Computed values

At the r2SCAN+U level, monoclinic V₃IrO₉ (space group C2/c) shows a [101̄]-direction electron mass of 1.6 m_0, an electron effective mass along the b axis of 3.2 m_0 and an electron effective mass me* at 22° to [101] of 5.2 m_0.

According to DFT-r2SCAN, Sr4Al3Sn (space group Pmm2) has a spin contribution to the total magnetic moment with SOC of 0.59 μB per formula unit.

According to r2SCAN+rVV10, tetragonal europium(II) bromide (space group P4/n) has an energy above hull (E_hull) of 0.0 meV/atom, an energy of cohesion of 4.12 eV/atom and a mass density of 5.65 g/cm³. Experimentally, it has a density of 5.44 g/cm³.

At the DFT-r2SCAN level, monoclinic Ti₄CSe₅ (space group C2/m) shows a DOS at the Fermi level of 0.47 per eV per atom.

At the r2SCAN+U level, triclinic TiFeF₆ (space group P1̄) shows an energy above hull (E_hull) of 0.0 meV/atom and a mass density of 3.36 g/cm³.

At the DFT-r2SCAN level, spinel sodium tungstate shows an asymmetry parameter of the electric field gradient at O of 0.00, an O quadrupolar coupling constant CQ (absolute value) of 1.34 MHz and an O NQR frequency ν_NQR (highest line) of 0.401 MHz.

According to DFT-HSE06, monoclinic CoK₂Br₂F₂ (space group C2/m) has a computed minimum direct band gap of 4.69 eV.

At the DFT-r2SCAN level, trigonal In₆MgBa₂ (space group P3̄m1) shows an enthalpy of formation of -0.5 eV/atom.

At the DFT-r2SCAN level, orthorhombic CuPdLa₂Ge₄ (space group Amm2) shows an incompressibility of 92 GPa.

At the r2SCAN+rVV10 level, orthorhombic NbTl₂LiS₄ (space group Fddd) shows an enthalpy of formation of -0.9 eV/atom.

According to DFT-r2SCAN, orthorhombic Rh₃TaZr₂ (space group Immm) (remark: metallic, and in good metals electrons carry most of the heat) has a bulk-to-shear modulus ratio of 2.99, a compressional wave velocity of 5.14 km/s, a speed of sound (transverse waves) of 2.47 km/s, an average sound velocity of 2.78 km/s, a characteristic Debye temperature Θ of 318 K and a minimum lattice thermal conductivity of 0.83 W/m-K.

At the DFT-r2SCAN level, tetragonal SnPt₃La₂Si₄ (space group P4̄m2) shows a V/N of 19 A^3/atom.

According to DFT-r2SCAN, monoclinic Ru₄La₇C₉ (space group C2/m) has a DOS at the Fermi level of 0.41 per eV per atom.

According to DFT-r2SCAN, hexagonal CuSc₃Y₃Te₂ (space group P6̄2m) has a minimum scandium–copper bond distance d_min of 2.73 angstrom, a minimum yttrium–copper bond distance d_min of 3.13 angstrom and a minimum scandium–tellurium bond distance d_min of 3.14 angstrom.

According to r2SCAN+U, tetragonal MoSb₄O₁₂ (space group I4/mmm) has an incompressibility of 170 GPa.

According to DFT-r2SCAN, monoclinic Al₃Ag (space group P2/c) has a number of 4d electrons per silver atom in filled states of 9.7, a centre of gravity of the occupied Ag 4d states with respect to the Fermi energy of -6.01 eV, a number of 3p electrons per aluminum atom in filled states of 2.2 and a centre of gravity of the occupied Al 3p states with respect to the Fermi energy of -4.44 eV.